First-principles data

an O vacancy near the interface of amorphous HfO2 on amorphous InGaZnO4, 4.1 Å into the amorphous InGaZnO4 from interface 2, at a site bonded to 1 Ga + 3 In / r2SCAN (remark: one site in one model; the defect moves or rebonds away from this site; a nearby site is lower; a lower state of another sort isn't counted; a lower structure may be missing; the same calculation in HSE06 missed its lab check) / effective correlation energy U (charge +1): -0.02 eV
the aqueous cleavage of the Si-O bond of Si(OH)3-OSiF3 (a cluster model of SiO2) by HF with H3O⁺, 3 further explicit waters, etchant at 1 mol/L, its parts already together, associative path / ωB97M-V/SMD//B3LYP-D4 (remark: this method missed its lab check) / gas-phase electronic part of the Gibbs energy barrier at 25 °C: -0.3 kJ/mol / continuum solvation part of the Gibbs energy barrier at 25 °C: -26.9 kJ/mol / zero-point part of the Gibbs energy barrier at 25 °C: 15.8 kJ/mol / thermal enthalpy part of the Gibbs energy barrier at 25 °C: -2.3 kJ/mol / entropic (-TΔS) part of the Gibbs energy barrier at 25 °C: 60.5 kJ/mol